Simulation summary

With r2SCAN, we obtain for intact Si–O bond near the amorphous La2O3/amorphous SiO2 interface (2.7 Å into the amorphous SiO2 from interface 1, total charge 0, reaction: Si-O + a free H atom → Si• + H-O) (remark: one path at one site in one model; an end point may not be fully relaxed; may include a change elsewhere in the stack; the path dips below its start; not checked against measurements) an energy of the initial state relative to the neutral site alone and a free H atom of 0.08 eV.

Calculations on an O vacancy near the interface of the (001) face of monoclinic HfO2 on amorphous SiO2 (6.0 Å into the amorphous SiO2 from interface 1, total charge 0, reaction: Si-Si + a free H atom → Si• + H-Si, or a bridge of H) with HISS (remark: one path at one site in one model; not checked against measurements) yield an energy of the initial state relative to the neutral site alone and a free H atom of 0.04 eV, an energy of the transition state relative to the neutral site alone and a free H atom of 0.12 eV and an energy of the final state relative to the neutral site alone and a free H atom of -0.54 eV.

With r2SCAN, we obtain for an O vacancy in the interfacial region of orthorhombic Hf0.5Zr0.5O2(100) on amorphous SiO2 (5.0 Å into the amorphous SiO2 from interface 1, total charge 0, reaction: Si-Si + a free H atom → Si• + H-Si, or a bridge of H) (remark: one path at one site in one model; may include a change elsewhere in the stack; the start is hardly a minimum; not checked against measurements) an energy of the initial state relative to the neutral site alone and a free H atom of -0.07 eV.

Calculations on V_O near the a-SiO2/a-InGaZnO4 interface, model 2 (5.4 Å into the amorphous SiO2 from interface 1, total charge 0, reaction: Si-Si + a free H atom → Si• + H-Si, or a bridge of H) with HSE06 (remark: one path at one site in one model; the start was held apart, and is no minimum; not checked against measurements) yield an energy of the initial state relative to the neutral site alone and a free H atom of 0.21 eV.

Calculations on O vacancy close to the Si(001)/Si4O5N2 interface (4.7 Å into the amorphous Si4O5N2 from interface 1, total charge 0, reaction: among the atoms of Si-Si + a free H atom, a step that forms Si-H) with r2SCAN (remark: one path at one site in one model; the start was held apart, and is no minimum; not checked against measurements) yield an energy of the initial state relative to the neutral site alone and a free H atom of -0.14 eV.